DFT results

vdW-DF2 run on monoclinic ordered Ta0.25Nb0.75Co (Pm) (remark: doubtful: it includes the strain energy of another functional's geometry) finished: ΔH_mix relative to TaCo (Cmcm) and NbCo (Cmcm) = -0.186 meV atom⁻¹